Calculations on NiCl₂* + H* → NiCl* + HCl* over the Ni/Si-terminated (111) face of NiSi at an initial H coverage of 2.6 nm⁻² (slab cell with a surface area of 1.16 nm²) with RPBE//rev-vdW-DF2 (remark: the layer rearranges into a higher form than its reference, and a lower one may exist; it may split as it lands; the barrier may be too low, as DFT didn't follow the whole path) yield an E_TS − E_IS, with the reactants adsorbed separately as the initial state of 1.09 eV.
With rev-vdW-DF2, we obtain for the reaction Ni(Me-amd)2* + H* → Ni(Me-amd)* + HMe-amd* on Al-terminated NiAl(100) (HMe-amd: N,N'-dimethylacetamidine, Me-amd: N,N'-dimethylacetamidinate) (remark: this method missed its lab check; a lower path, on which other bonds change too, may exist; the barrier may be far too high, as the path may not begin at the reactant's lowest pose) an E_TS − E_IS, with the reactants adsorbed separately as the initial state of 1.55 eV.
With r2SCAN+rVV10//rev-vdW-DF2, we obtain for the reaction Cu(dmap)* + H* → Cu* + Hdmap* on Al/Cu-terminated η2-CuAl(001) (axes b < c < a) (Hdmap: 1-dimethylamino-2-propanol, dmap: 1-dimethylamino-2-propoxide) (remark: the same calculation in rev-vdW-DF2 missed its lab check; the saddle is only one stage's, and another may be higher; DFT didn't follow the whole path) an E_TS − E_IS, with the reactants adsorbed separately as the initial state of 2.18 eV.
Calculations on the reaction Hf(MeCp)2(NH)* + H* → Hf(MeCp)(NH)* + MeCpH* on Hf/N-terminated HfN(100) (MeCpH: 1-methylcyclopentadiene) with RPBE//rev-vdW-DF2 (remark: an adsorbate's ring lies on the surface, and has nearly left its metal; the barrier may be far too high, as the path may not begin at the reactant's lowest pose; only an estimate, as no saddle converged) yield an E_TS − E_IS, with the reactants adsorbed separately as the initial state of 1.55 eV.
With RPBE//rev-vdW-DF2, we obtain for the reaction NH3* + I* → NH2* + HI* on Al/Cu-terminated θ-CuAl2(101) (remark: only an estimate, as no saddle converged) an E_TS − E_IS, with the reactants adsorbed separately as the initial state of 1.63 eV.
Calculations on the reaction MoCl4* + SiCl3* → MoCl3* + SiCl4* on Si-terminated Mo5Si3(110) with rev-vdW-DF2 (remark: this method missed its lab check; a bond is so stretched that an adsorbate may be little more than its pieces; close to its periodic image, so may depend on the cell's size; the barrier may be far too high, as the path may not begin at the reactant's lowest pose; the path's real top is probably higher; only an estimate, as no saddle converged) yield an E_TS − E_IS, with the reactants adsorbed separately as the initial state of 1.91 eV.
With rev-vdW-DF2, we obtain for Co(tmeda)Cl₂* + B* → Co(tmeda)Cl* + BCl* over Co(0001) (tmeda: tetramethylethylenediamine) (remark: this method missed its lab check; a bond is so stretched that an adsorbate may be little more than its pieces; the path may not begin at the reactant's pose; only an estimate, as no saddle converged; further bonds break past the saddle) an E_TS − E_IS, with the reactants adsorbed separately as the initial state of 0.98 eV.
Calculations on the reaction HfCpCl3* + SiI3* → HfCpCl2* + SiClI3* on Si-terminated HfSi(210) (axes b < c < a) with optB88-vdW//rev-vdW-DF2 (remark: the same calculation in rev-vdW-DF2 missed its lab check; an adsorbate has partly split; the barrier may be too low, as DFT didn't follow the whole path) yield an E_TS − E_IS, with the reactants adsorbed separately as the initial state of 1.80 eV.